Within r²SCAN, Mg$_2$GaO$_2$(BO$_3$) in No. 55 is found to have an electron Frohlich coupling of 1.75, an electron polaron binding of 148 meV, an electron polaron mass of 0.56 m_e and a mean longitudinal polar phonon of 83 meV.

Within r²SCAN, ZnInGaSe2S2 in C2 is found to have an electron Frohlich coupling of 0.570, an electron polaron binding of 18 meV, an electron polaron mass of 0.22 m_e, a hole Frohlich coupling of 1.08, a hole polaron binding of 34 meV and a mean longitudinal polar phonon of 31 meV.